Computed values

At the r²SCAN level, SnGeO4 (P321) (on the lattice of SnSiO4) shows a harmonic mean of the directional hole effective masses of 1.538 m0.
At the SevenNet-0 (machine-learned potential) level, C3HfTa2 (P-3m1) (uniaxial strain ε = -1.5% along [1-100]) shows a cell volume per atom of 11.6 Å³/atom.
At the GGA-PBE level, a two-dimensional crystal of InS (indium monosulfide) shows a ⟨dNN⟩ of 2.552 angstrom, a thickness between the outermost atoms of 3.122 angstrom, a lattice parameter along the a axis of 3.963 angstrom, a b of 11.10 angstrom and an average S-site bond length (3 nearest neighbors) of 2.569 angstrom.
At the CHGNet 0.3.0 (machine-learned potential) level, CdMg2O4Zn (C2/m) ((100) plane strained biaxially by +1%) shows an E_strain of 0.956 meV per atom and a direction-averaged in-plane stress σip (positive for tension) of 1.561 GPa.